First-principles data

HSE06 on r2SCAN geometries gives an O atom (bonded to 2 Ga and 1 Zn; 2.33 Å from the defect) at an O vacancy with one H 4.4 Å away (charge +1; as H on metal; the missing O was bonded to 2 Ga and 1 Zn; the metals nearest to the vacant site are Ga at 1.8 Å, Ga at 2.0 Å, Zn at 2.7 Å, Zn at 2.9 Å and Zn at 3.2 Å) in amorphous InGaZnO4 (cooled at 3 K/ps) (remark: such values missed their lab check; a learned potential made the glass; the sign means little, as η is near 1) a quadrupole coupling C_Q of ¹⁷O of 5.66 MHz. r2SCAN+rVV10 gives the etch step (*O)3Si(OH) + H2O(g) → (*O)2Si(OH)2 + *OH (H2O breaking the Si-O back bond, with a neighbouring group of the surface as the proton's relay) on α-quartz SiO2(10-10) with 7.6 vicinal silanols per nm² (1.31 nm² cell) (remark: this method missed its lab check on barriers) an activation barrier (from the adsorbed state) of 2.46 eV, a transition-state energy (relative to the separated reactants) of 1.80 eV and a reverse barrier of 0.50 eV. r2SCAN ΔSCF on r2SCAN+rVV10 geometries gives a surface F atom (bonded to Hf, and to Hf of the adsorbate; level with the adsorbate-free surface's top heavy atom; one of 2 alike) beside intact adsorbed HfI4 on fluorinated monoclinic HfO2(-111), with 18.3 F per nm² (coverage 0.76 per nm²) (remark: its lab check passed, but had no case like this; the surface is metastable, as it has a lower form; at best metastable, as a reacted form is lower; a bond of the surface opens) a core-level F 1s binding energy (from the vacuum level of the adsorbate-free surface, calibrated to one measured line) of 692.07 eV. LAK on r2SCAN geometries gives an In atom (with a share of the trapped electrons; neighbours O at 2.18, 2.25, 2.28, 2.30 and 2.41 Å; nearest metal In at 3.14 Å; 1.65 Å from the defect) at an O vacancy (charge 0; the missing O was bonded to 3 In; nearest metals In at 1.7 Å, In at 1.8 Å, In at 2.1 Å, In at 3.5 Å and In at 3.8 Å) in amorphous In-Zn oxide (In:Zn = 5:1) (remark: such values missed their lab check, which had only other elements; a learned potential made the glass; it may ionize in a larger cell) a quadrupole coupling C_Q of ¹¹⁵In of 127 MHz and a field-gradient asymmetry η of 0.27. hybrid DFT (HSE06) gives the Mg_Al–Ca_Al complex in corundum (Al₂O₃) (charge -1, spin 1/2, about C1 symmetry, nucleus: O with 2 Al at 1.85 to 1.92 Å, 1 Mg at 1.99 Å and 1 Ca at 2.12 Å, with the most spin) a principal ¹⁷O hyperfine value (smallest in size) of 10.5 MHz, a principal ¹⁷O hyperfine value (middle in size) of 10.8 MHz, a principal ¹⁷O hyperfine value (largest in size) of -235 MHz and a core-polarization part of the isotropic ¹⁷O hyperfine coupling of 68.2 MHz. rev-vdW-DF2//r2SCAN+rVV10 predicts that the ligand transfer F* + SiHCl(CH3)2 → Cl* + SiHF(CH3)2, which hands Cl to a top Sn atom (originally bonded to 5 O and 1 F) on fluorinated rutile SnO2(110), with 9.3 F per nm² (1.29 nm² cell) (remark: r2SCAN+rVV10 missed its lab check on barriers; a lower path may exist; sensitive to the slab's thickness) has an activation barrier (from the adsorbed state) of 1.08 eV, a transition-state energy (relative to the separated reactants) of 0.62 eV, a reverse barrier (from the adsorbed products) of 1.64 eV and an overall barrier (largest rise from any state to a later one, desorption included) of 1.08 eV. r2SCAN on HSE06 geometries predicts that the Hᵢ–Ag_Si complex in diamond cubic Si (charge 0, spin 1, about C3v symmetry, nucleus: Si with 4 Si at 2.35 to 2.36 Å, 5.8 Å from the atom with the most spin, mean of 6 alike) (remark: not fully relaxed; the isotropic part lacks core polarization) has an isotropic ²⁹Si hyperfine coupling a of -4.98 MHz and an axial ²⁹Si hyperfine coupling b (A∥ = a + 2b) of -1.09 MHz. r2SCAN on HSE06 geometries predicts that Hf on Al's site next to Ti on Al's site in wurtzite AlN (P63mc) (charge +1, spin 1/2, about Cs symmetry, nucleus: Al with 4 N at 1.88 to 1.93 Å, 2.99 Å from the atom with the most spin) has a quadrupole coupling eQVzz/h of ²⁷Al of 4.13 MHz and a net spin on the atom (in its Voronoi cell) of 0.009 electrons. TASK on r2SCAN geometries predicts that heavily Bi-doped GaN (P6₃mc) at a doping level of 6.1×10²⁰ cm⁻³ (1.39% of N replaced) (periodic dopants in charge state q = 0, undoped lattice parameters from r2SCAN, w/o SOC) (remark: not checked against measurements) has a band velocity relative to the undoped band's (corrected for the array's band folding, conduction band, at the level that one electron per dopant would reach) of 1, a spectral weight kept by the unfolded band (conduction band, at the level that one electron per dopant would reach) of 94 %, a share of the band on Bi (conduction band, at the level that one electron per dopant would reach) of 0.6 % and a share of the band on the replaced atom before doping (conduction band, at the level that one electron per dopant would reach) of 0.9 %. DFT (r2SCAN) predicts that an O atom (bonded to 3 In and 1 Zn; 3.62 Å from the defect) at interstitial H (charge -1; as a hydroxyl; nearest metals Ga at 2.3 Å, In at 2.6 Å, In at 2.8 Å, In at 2.8 Å and Ga at 3.0 Å) in a-InGaZnO (In:Ga:Zn = 3:1:2) (remark: such values missed their lab check; a learned potential made the glass; it may ionize in a larger cell; metals trap two of the electrons, and in HSE06 such forms are almost never as stable as charge +1; the sign means little, as η is near 1) has a quadrupole coupling C_Q of ¹⁷O of -1.19 MHz and a field-gradient asymmetry η of 0.96. optB88-vdW//rev-vdW-DF2 gives CH₃CH(CH₃)OH on acac-precovered Mo(110) (2.3 acac/nm²) (1.75 nm² cell, acac: acetylacetonate) (remark: the same calculation in rev-vdW-DF2 missed its lab check on clean surfaces; the layer has a lower arrangement that the search missed; the clean surface's cell may differ in width) a change in adsorption energy from the clean surface (positive if weaker) of 0.42 eV. HSE06 ΔSCF on r2SCAN+rVV10 geometries predicts that a Mg atom (bonded to 4 C, and to 2 N of the surface) of intact adsorbed MgCp2 on bare (10-10) face of GaN (surface coverage 1.01 nm⁻²) (remark: not checked against measurements; partly dissociated, with a bond stretched by over 18%) has a core-level Mg 2p3/2 binding-energy shift (relative to Mg bonded to 10 C in gaseous MgCp2) of -0.80 eV. B2GP-PLYP-D3(BJ)//ωB97X-D3(BJ) gives the gas-phase dissociative electron attachment e⁻ + Sn(MeCp)2 → Sn(MeCp)⁻ (rearranged) + MeCp (remark: not checked against measurements) a thermochemical threshold energy at 0 K of 2.12 eV. rev-vdW-DF2 predicts that HCOOH coadsorbed with EtCp on Ir(111) (EtCp preadsorbed at 1.9 nm⁻²) (cell cross-section 1.61 nm^2) (remark: this method missed its lab check on clean surfaces) has an adsorption energy (negative if bound) of -0.61 eV. RPBE//rev-vdW-DF2 gives Ni(PF₃)₄* → Ni(PF₃)₃* + PF₃* over NiAl(110) terminated by Al and Ni, PF₃ precoverage 1.8 nm⁻² (cell cross-section 1.64 nm^2) (remark: the reactant is unbound in this method, so this means little) an activation barrier from the adsorbed reactant of 1.23 eV. rev-vdW-DF2 predicts that Hf(NH₃)F₃* dissociation to Hf(NH₃)F₂* + F* on the HfN(100) surface exposing both Hf and N (remark: this method missed its lab check) has an activation barrier from the adsorbed reactant of 0.71 eV.